DFT results

When oxygen vacancy with incorporated fluorine near the interface between amorphous Al$_2$O$_3$ and the amorphous InGaZn$_4$O$_7$ beneath it (0.2 Å into the a-Al$_2$O$_3$ from interface 1) is calculated with HISS (remark: one site in one model; shallow levels aren't counted), the stable charge across the gap of amorphous InGaZn4O7 is 1 e.

When oxygen vacancy (V_O) close to the interface between amorphous HfO$_2$ and amorphous InGaZn$_4$O$_7$ (d = 5.5 Å from interface 1 into a-InGaZn$_4$O$_7$, first shell 1 In / 3 Zn) is calculated with r2SCAN meta-GGA (remark: one site in one model; shallow levels aren't counted; a nearby site is lower; a lower state of another sort isn't counted; a lower structure may be missing), the stable charge across the gap of amorphous InGaZn4O7 is 2 e.